r²SCAN+rVV10 gives the band of the symmetric N-C stretch of CH3 bonded to N (3 modes per cell) at the reacting site after the step O-H* + HfCp(NMe2)3 → O-Hf(NMe2)3* + CpH on low-cristobalite SiO2(101) (single-silanol coverage: 4.9 nm⁻²) (cell area 1.6 nm²) (remark: such values missed their lab check in r2SCAN+rVV10; the product may have lower forms) a lowest harmonic frequency in the band of 938 cm^-1, a highest harmonic frequency in the band of 984 cm^-1, a ν̃_harm (E ⊥ surface) of 982 cm^-1 and an ω_harm (E ∥ surface) of 962 cm^-1.
r²SCAN on HSE06 geometries gives the complex formed by a substitutional Be dopant and a substitutional Be dopant in cubic carbon (C) in Fd-3m, #227 (charge +1, spin 1/2, about Cs symmetry, nucleus: C with 3 C at 1.51 to 1.52 Å and 1 Be at 1.80 Å, with the most spin) a net spin within the atom's Voronoi cell of 0.269 electrons.
DFT-HSE06 predicts that Os on the Zr site in m-zirconia (charge 0, spin 1, about C1 symmetry, nucleus: Zr with 7 O at 2.04 to 2.31 Å, 3.41 Å from the atom with the most spin) (remark: not checked against measurements) has a ⁹¹Zr quadrupole coupling constant C_Q of -26.8 MHz and a nuclear quadrupole coupling asymmetry η of 0.60.
DFT-r2SCAN predicts that an O atom (bonded to 2 In and 1 Ga; 2.96 Å from the defect) at interstitial H (charge -1; as a hydroxyl; nearest metals Zn at 2.4 Å, In at 2.5 Å, Zn at 2.7 Å, In at 2.8 Å and In at 3.0 Å) in a-InGaZnO (In:Ga:Zn = 4:1:1) (remark: such values missed their lab check; a learned potential made the glass; it may ionize in a larger cell; metals trap two of the electrons, and in HSE06 such forms are almost never as stable as charge +1) has a nuclear quadrupole coupling constant C_Q of ¹⁷O of 4.90 MHz and an asymmetry parameter of the nuclear quadrupole interaction of 0.61.